Task: estimate the HSE06 + one-dimensional multiphonon theory result for interstitial H in zinc-blende CdTe in F-43m (net spin 1 μB at charge 0 and 0 μB at charge -1) (remark: one charge is never the lowest (negative U); one vibration describes it poorly; from an extrapolated curve; such values missed their lab check badly, and real capture can be far faster).
Answer: direct MPE hole capture cross section at 300 K (initial charge -1) 1.8e-14 cm², direct MPE hole capture cross section at 150 K (initial charge -1) 1.3e-14 cm², direct MPE hole capture cross section at 450 K (initial charge -1) 1.9e-14 cm², hole trapping coefficient at 300 K via direct multiphonon emission, trap charge state -1 prior to capture 2.4e-07 cm³/s and apparent activation energy Eσ for hole capture at charge -1, from the cross-section near 300 K 0.01 eV

Q: What does r2SCAN give for La on Si's site in Mo3Si in Pm-3n (rich limits set by the pure elements or spontaneous vacancies, ignoring other compounds) (remark: not checked against measurements)?
A: The La impurity formation energy in the Mo-rich limit, referenced to bulk La is 5.33 eV and the La impurity formation energy in the Si-rich limit, referenced to bulk La is 6.66 eV.

Task: estimate the ωB97M-V with measured sublimation enthalpies and rev-vdW-DF2's formation energy of the solid result for the reaction Ni(acac)2(g) + 1/2 Si2Cl6(g) + 9/2 H2(g) → NiSi(s) + 2 CH2CHCHCCH2(g) + 3 HCl(g) + 4 H2O(g) (acac: acetylacetonate) (remark: this method missed its lab check).
Answer: enthalpy of reaction at 298 K 3.96 eV

Task: estimate the optB88-vdW//rev-vdW-DF2 result for Mo(N(CH3)2)4 adsorbed on Mo(321) precovered with 10.8 NH per nm² (cell cross-section 1.67 nm^2) (remark: the same calculation in rev-vdW-DF2 missed its lab check on clean surfaces; an adsorbed state may be short-lived; it binds differently on the clean surface).
Answer: ΔE_ads relative to the clean surface (positive = weaker adsorption) 3.37 eV